Simulation summary

With r2SCAN+rVV10, we obtain for a sheet of SnSTe (two layers, parallel, Te over Te) (remark: doubtful) a work function of 5.8 eV.
With r²SCAN, we obtain for InGaPAs [Pmm2] (3 + 3 superlattice) a bulk modulus of 70 GPa.